First-principles data

## wurtzite AlN (P63mc), Y-Hf pair (YAl–HfAl), charge -1, spin 1, about Cs symmetry, nucleus: Al with 4 N at 1.80 to 1.92 Å, 3.27 Å from the atom with the most spin, mean of 2 alike
r2SCAN on HSE06 geometries results
remark: the isotropic part lacks core polarization
isotropic hyperfine parameter a for ²⁷Al: 17.9 MHz
²⁷Al anisotropic hyperfine constant b (A∥ = a + 2b): 0.90 MHz

## θ-Al2O3 (C2/m), N on O's site next to a vacancy of Al, charge -3, spin 1/2, on the Al site with 4 O at a mean 1.77 Å and the O site with 3 Al at a mean 1.83 Å, about Cs symmetry, nucleus: Al with 6 O at 1.80 to 2.08 Å, part of the defect, 6.52 Å from the atom with the most spin
r2SCAN on HSE06 geometries results
remark: the isotropic part lacks core polarization
isotropic hyperfine parameter a for ²⁷Al: 0.00 MHz
²⁷Al anisotropic hyperfine constant b (A∥ = a + 2b): 0.07 MHz